First-principles data

Q: What does r2SCAN give for Ag2HgGeSe2S2 (C2, no. 5)?
A: The cell volume per atom is 24.6 Å^3/atom.

Task: estimate the r2SCAN result for magnesium metastannate (Pm-3m, no. 221).
Answer: ΔEf -1.66 eV atom⁻¹

Task: estimate the HSE06 result for BaMg2P2 (P-3m1).
Answer: calculated min. direct gap 2.50 eV

Task: estimate the r2SCAN result for the Ba3AlSb3 (001) surface (Cmce, no. 64).
Answer: ionization potential 3.30 eV

Task: estimate the HSE06 result for KGe2N3 (Cmc21, no. 36).
Answer: calculated min. direct gap 3.25 eV and calculated Eg (with SOC) 3.25 eV

Q: What does HSE06 give for Rb2Cu2Cl5 (Pnma, no. 62)?
A: The calculated band-gap energy is 0.50 eV.

Q: What does r2SCAN give for OsGa2 (Fddd)?
A: The ΔEf is -0.20 eV atom⁻¹.

Q: What does DD-r2SCANH with spin-orbit coupling give for CdAlSbS (R3m, no. 160)?
A: The minimum direct energy gap less the fundamental gap with the dielectric-dependent hybrid DD-r²SCANH is 0.00 eV.